According to HSE06 hybrid DFT, an H interstitial defect near the Al2O3–In0.5Ga0.5As(110) interface (0.3 Å into the amorphous Al2O3 from interface 2, the lower (110) face of In0.5Ga0.5As against Al2O3, bonded to 1 As at charge +1, bonded to 1 Al + 1 Ga at charge -1) (remark: one site in one model; one charge is only metastable; includes a wider rearrangement of the stack; this method missed its lab check) has a +1/-1 CTL relative to the In0.5Ga0.5As VBM of 0.62 eV, a depth of the (+1/-1) level below the In0.5Ga0.5As conduction band minimum of -0.10 eV, a thermodynamic transition level ε(+1/-1) relative to the valence band maximum of amorphous Al2O3 of 3.91 eV and a trap depth below the conduction band of amorphous Al2O3, +1/-1 transition of 1.53 eV.
According to r2SCAN meta-GGA, an In vacancy near the interface of pseudomorphic In0.5Ga0.5As on InP(001) (5.1 Å into the In0.5Ga0.5As from interface 1, at a site bonded to 4 As) (remark: one site in one model; one charge is only metastable; the same calculation in HSE06 missed its lab check) has a -2/-3 CTL relative to the In0.5Ga0.5As VBM of 0.41 eV.